Computed values

## ThB6 in Pm-3m
r2SCAN results
pressure derivative of the highest zone-centre vibrational frequency: 9.12 cm⁻¹ per GPa
mode Grüneisen parameter γi for the highest zone-centre optical mode: 1.39
pressure coefficient of the highest-frequency Raman mode: 9.12 cm⁻¹ per GPa
minimum Grüneisen parameter of zone-center modes above 50 cm⁻¹: 0.07
B (hydrostatic compression): 203 GPa
highest Γ-point phonon frequency without LO–TO splitting: 1325 cm-1

## CuCaH3 in Pm-3m
r2SCAN results
pressure derivative of the highest zone-centre vibrational frequency: 21.91 cm⁻¹ per GPa
mode Grüneisen parameter γi for the highest zone-centre optical mode: 1.48
minimum Grüneisen parameter of zone-center modes above 50 cm⁻¹: 0.78
B (hydrostatic compression): 81 GPa
highest Γ-point phonon frequency without LO–TO splitting: 1200 cm-1

## rhombohedral perovskite GaLaO3
r2SCAN results
pressure derivative of the highest zone-centre vibrational frequency: 6.77 cm⁻¹ per GPa
mode Grüneisen parameter γi for the highest zone-centre optical mode: 1.77
pressure coefficient of the highest-frequency Raman mode: 2.29 cm⁻¹ per GPa
minimum Grüneisen parameter of zone-center modes above 50 cm⁻¹: -0.08
B (hydrostatic compression): 187 GPa
highest Γ-point phonon frequency without LO–TO splitting: 719 cm-1

## HgGeTeO6 in P312
r2SCAN results
pressure derivative of the highest zone-centre vibrational frequency: 4.51 cm⁻¹ per GPa
mode Grüneisen parameter γi for the highest zone-centre optical mode: 0.77
pressure coefficient of the highest-frequency Raman mode: 4.51 cm⁻¹ per GPa
minimum Grüneisen parameter of zone-center modes above 50 cm⁻¹: 0.05
B (hydrostatic compression): 120 GPa
highest Γ-point phonon frequency without LO–TO splitting: 706 cm-1

## K2TiO3 in Cmcm
r2SCAN results
pressure derivative of the highest zone-centre vibrational frequency: 6.36 cm⁻¹ per GPa
mode Grüneisen parameter γi for the highest zone-centre optical mode: 0.47
pressure coefficient of the highest-frequency Raman mode: 6.36 cm⁻¹ per GPa
minimum Grüneisen parameter of zone-center modes above 50 cm⁻¹: 0.21
B (hydrostatic compression): 60 GPa
highest Γ-point phonon frequency without LO–TO splitting: 818 cm-1

## Pd2CaAs2 in I4/mmm
r2SCAN results
pressure derivative of the highest zone-centre vibrational frequency: 7.42 cm⁻¹ per GPa
mode Grüneisen parameter γi for the highest zone-centre optical mode: 2.96
pressure coefficient of the highest-frequency Raman mode: 7.42 cm⁻¹ per GPa
minimum Grüneisen parameter of zone-center modes above 50 cm⁻¹: 1.95
B (hydrostatic compression): 97 GPa
highest Γ-point phonon frequency without LO–TO splitting: 243 cm-1

## ZnCdPt2 in P4/mmm
r2SCAN results
pressure derivative of the highest zone-centre vibrational frequency: 2.45 cm⁻¹ per GPa
mode Grüneisen parameter γi for the highest zone-centre optical mode: 2.06
pressure coefficient of the highest-frequency Raman mode: 1.56 cm⁻¹ per GPa
minimum Grüneisen parameter of zone-center modes above 50 cm⁻¹: 2.06
B (hydrostatic compression): 175 GPa
highest Γ-point phonon frequency without LO–TO splitting: 208 cm-1

## AlNaSe2 in I-42d
r2SCAN results
pressure derivative of the highest zone-centre vibrational frequency: 9.74 cm⁻¹ per GPa
mode Grüneisen parameter γi for the highest zone-centre optical mode: 0.72
pressure coefficient of the highest-frequency Raman mode: 9.74 cm⁻¹ per GPa
minimum Grüneisen parameter of zone-center modes above 50 cm⁻¹: -0.47
B (hydrostatic compression): 28 GPa
highest Γ-point phonon frequency without LO–TO splitting: 381 cm-1

## CaAgP in P-62m
r2SCAN results
pressure derivative of the highest zone-centre vibrational frequency: 6.13 cm⁻¹ per GPa
mode Grüneisen parameter γi for the highest zone-centre optical mode: 1.66
pressure coefficient of the highest-frequency Raman mode: 6.13 cm⁻¹ per GPa
minimum Grüneisen parameter of zone-center modes above 50 cm⁻¹: 1.04
B (hydrostatic compression): 73 GPa
highest Γ-point phonon frequency without LO–TO splitting: 269 cm-1

## Sn2AgNa3O6 in C2/m
r2SCAN results
pressure derivative of the highest zone-centre vibrational frequency: 4.33 cm⁻¹ per GPa
mode Grüneisen parameter γi for the highest zone-centre optical mode: 0.74
pressure coefficient of the highest-frequency Raman mode: 3.30 cm⁻¹ per GPa
minimum Grüneisen parameter of zone-center modes above 50 cm⁻¹: 0.57
B (hydrostatic compression): 95 GPa
highest Γ-point phonon frequency without LO–TO splitting: 554 cm-1

## InRhLi2 in F-43m
r2SCAN results
pressure derivative of the highest zone-centre vibrational frequency: 6.05 cm⁻¹ per GPa
mode Grüneisen parameter γi for the highest zone-centre optical mode: 1.22
pressure coefficient of the highest-frequency Raman mode: 6.05 cm⁻¹ per GPa
minimum Grüneisen parameter of zone-center modes above 50 cm⁻¹: 1.22
B (hydrostatic compression): 78 GPa

## TlP2N3F2 in Fdd2
r2SCAN results
pressure derivative of the highest zone-centre vibrational frequency: 5.82 cm⁻¹ per GPa
mode Grüneisen parameter γi for the highest zone-centre optical mode: 0.25
pressure coefficient of the highest-frequency Raman mode: 5.82 cm⁻¹ per GPa
minimum Grüneisen parameter of zone-center modes above 50 cm⁻¹: -0.12
B (hydrostatic compression): 57 GPa
highest Γ-point phonon frequency without LO–TO splitting: 1297 cm-1